tetragonal NbBe12 [I4/mmm, tetragonal], relaxed using the r2SCAN functional by HSE06 + Boltzmann transport with a constant mean free path (remark: the same calculation in r2SCAN missed its lab check) → ordinary low-field Hall coefficient RH for B ∥ a at 295 K (negative for electrons) 4.36 ×10⁻¹⁰ m³/C, low-field ordinary Hall coefficient RH at 295 K for B ∥ c 8.65 ×10⁻¹⁰ m³/C, directionally averaged low-field Hall coefficient R0 at T = 295 K 5.79 ×10⁻¹⁰ m³/C